DFT results

crystal  symmetry  system  method  result
AuPd  P6$_{3}$/mmc, No. 194  -  PBEsol  E$_{form}$ 0.41 eV atom⁻¹
HfZrC$_{2}$  R-3m, No. 166  -2% (0001) biaxial strain  PBEsol  average DOS within approximately ±0.2 eV of the Fermi level 0.151 states/eV per atom; mean magnitude of the group velocity on the Fermi surface 5.796 10⁵ m/s; elastic strain energy 16.82 meV per atom; ⟨σ$_{∥}$⟩ (tension positive) -11.12 GPa
vacancy-ordered double perovskite Rb2SnBr6  Fm-3m  +1% biaxial strain in the (110) plane  PET-OMat-S+D3(BJ) (machine-learned potential)  elastic strain energy 0.562 meV per atom; ⟨σ$_{∥}$⟩ (tension positive) 0.257 GPa
NbSi$_{2}$C$_{3}$  P3m1, No. 156  -1.2% (11-20) biaxial strain  r2SCAN  strain along the (11-20) plane normal 0.636 %